DFT results

(110) Co4Pd3 surface (Immm), film 10.5 angstroms in thickness by GGA-PBEsol -> calculated band gap 0.00 eV
ScHfZn2, (110) slab, approximately 9 Å thick, with Y on the outermost Hf sites by HSE -> calculated band gap 0.00 eV
germanium diiodide (P-3m1), 2D sheet, layer number N = 1 by HSE -> calculated band gap 2.83 eV
Nb3Au (P4/mmm), (110) surface, 11.9 Å film by HSE -> calculated band gap 0.00 eV [measured: bulk Nb3Au (phase not stated): band gap = 0 eV (a metal, no gap)]
MgCdTe2 (Fdd2) by M05 -> calculated band gap 3.49 eV
Lu6Al2N (Fm-3m) by HSE -> calculated band gap 0.00 eV
(100) Zr2Co2Sn surface (P4/mbm), film 10.6 angstroms in thickness by GGA-PBEsol -> calculated band gap 0.00 eV
La2AlGaO6 (P2_1/c) by GGA-PBEsol -> calculated band gap 3.89 eV
(100) Ga2SbS4 surface (I4/m), film 7.2 angstroms in thickness by rMS-RPBEl -> calculated band gap 0.00 eV
Li4Tl2ICl5 (I-42m) by r²SCAN -> calculated band gap 3.84 eV
Cd2Ge2As3P (C2) by HSE -> calculated band gap 0.76 eV
(110) Sc4FeAl3 surface (P4/mmm), film 6.8 angstroms in thickness by HSE -> calculated band gap 0.00 eV